DFT results

## monoclinic IrSiTe (P21/c), (001) slab, 8.7 Å thick film
r2SCAN results
surface energy σ: 1.12 J m⁻²

## Fe2Co2Pd, (101) surface slab, approximately 11 Å thick, indexed in the ordered unit cell, with Mn on the outermost Co sites
N12 results
D(E) averaged from about 0.2 eV below to about 0.2 eV above EF: 0.805 states/eV per atom
electron spin polarization in an energy window around EF: -53.46 %
maximum local spin moment: 3.715 μ_B